Computed values

Crystal  Space group  Case  Functional  Remark  Specific surface energy [J/m^2]
(100)-oriented MoTi4N4 surface  I4/m, no. 87  6.6 Å thick film  HISS  doubtful: it includes the strain energy of another functional's geometry  2.6
(110)-oriented Ga4SiO8 surface  C2/m, no. 12  8.5 Å thick film  HSEsol  doubtful: it includes the strain energy of another functional's geometry  1.4
(010)-oriented Sn2Ge3SeTe4 surface  Imm2, no. 44  12.0 Å thick film  LDA  doubtful: it includes the strain energy of another functional's geometry  0.3
(101)-oriented CuIr4 surface  I4/m, no. 87  12.8 Å thick film  HSE06  doubtful: it includes the strain energy of another functional's geometry  3.0
(11-20)-oriented PbS surface  P63/mmc, no. 194  6.1 Å thick film  PBEsol  -  0.6
(100)-oriented CrRb2Cl4 surface  I4/mmm, no. 139  9.9 Å thick film  PBEsol  -  0.2
(010)-oriented ZrMnSrN3 surface  P21/m, no. 11  9.9 Å thick film  HSE06  doubtful: it includes the strain energy of another functional's geometry  1.5
(110)-oriented RuWTi2 surface  P4/mmm, no. 123  4.3 Å thick film  MS0  doubtful: it includes the strain energy of another functional's geometry  2.6